| Formula | Space group | Method | Mean distance from the Br site to its first shell of neighbours [Å] |
|---|---|---|---|
| C<sub>6</sub>Br<sub>6</sub> | #14 | r2SCAN+D3(BJ) | 1.881 |